DFT results

According to DFT-r2SCAN, Pt substituting for Hg (Pt_Hg) in mercury telluride (No. 154) (1 out of 12) has a lattice constant a of 4.565 Å, a lattice constant c of 10.42 Å, a mean distance from the doped site to its 2 nearest neighbours of 2.629 Å and a change in volume per atom of -4.261 %. According to DFT-PBEsol, a (100) film of LaPdGaAl2 (about 9 Å thick ({100} on the underlying tetragonal axes), with In for the outermost Al) has a work function of 4.10 eV. At the GAM level, a (001) slab of Ca-Ir-Zn compound Ca4IrZn (No. 15) (5.5 Å thick film) shows a density of states within about 0.2 eV of the Fermi level of 0.821 states/eV per atom. According to DFT-HSE06, a neutral Al vacancy (next to 6 Al, 1 Pt and 7 Rh) in Rh5PtAl6 (Cmmm) (36-atom cell) has a density of states within about 0.4 eV of the Fermi level of 0.217 states/eV per atom. At the r²SCAN+SOC level, Nb substituting for Zr (Nb_Zr) (site 3 of 3) in hafnium zirconium nitride HfZr5N5 (No. 2) (1 out of 15) shows a density of states within about 0.4 eV of the Fermi level of 0.371 states/eV per atom. At the DFT-r2SCAN level, Au substituting for Cu (Au_Cu) (site 1 of 2) in La-Cu-In compound LaCu6In6 (No. 12) (1 out of 12) shows a substitution energy of -0.57 eV. At the DFT-r2SCAN level, the neutral Pt vacancy (V_Pt) in Li-Pt-In compound LiPtIn2 (No. 225) (32-atom host supercell, chemical potentials taken from the elemental phases) (remark: doubtful) shows a defect formation energy of 2.41 eV. At the DFT (LDA) level, an ordered In0.5Al0.5Se(010) slab (No. 9) (8.7 Å thick film) (remark: doubtful: it includes the strain energy of another functional's geometry) shows a surface energy of 0.27 J/m². At the r²SCAN+SOC level, Hf3ZrTi2N6 (P4/mmm) shows a density of states within about 0.4 eV of the Fermi level of 0.384 states/eV per atom. According to DFT (LDA), a sheet of Bi3S4 (R-3m) (2 layers) has a density of states within about 0.2 eV of the Fermi level of 0.316 states/eV per atom. At the HSE06+D3 level, Sb6TeO12 (No. 148) shows a lattice constant a of 10.98 Å, a lattice constant c of 9.096 Å, a density of 5.507 g/cm³, a mean distance to the nearest neighbour of 1.961 Å and a mean distance from Sb to its 3 nearest neighbours of 1.991 Å. According to DFT-r2SCAN, the Ta-Pt-In compound Ta2Pt9In (No. 123) has a density of states within about 0.4 eV of the Fermi level of 0.610 states/eV per atom.